| compound | system | theory | remark | Ta 4f binding-energy shift from gaseous TaF5 (Fermi-level reference for the solid, vacuum-level reference for the gas) [eV] | Ta 4f CLS vs. the average BE in the defect-free electrode interior [eV] |
|---|---|---|---|---|---|
| monoclinic-phase HfO2(001) capacitor with TaN(001) electrodes | Ta atom (bonded to 1 C at 1.95 Å and 4 N at 2.05 to 2.70 Å; bonded to the added C; 0.3 Å outside the electrode's outer plane) at C on O's site (2.2 Å into the monoclinic HfO2(001) from the electrode's outer plane) in a stack | r²SCAN ΔSCF | atoms' shifts narrowly missed their lab check; one small model of the interface; the stack has a lower, rebuilt form | -12.03 | -0.09 |